{"formula": "aluminum impurity at the CSL Σ5 (310)[001] symmetric tilt boundary in fcc iridium", "case": "Ir-site substitution, d = 1.8 Å from the GB plane, GB area per solute 0.94 nm²", "xc": "r²SCAN", "remark": "this method missed its lab check", "E_seg relative to a substitutional site in bulk Ir (negative if bound) [eV]": -0.18}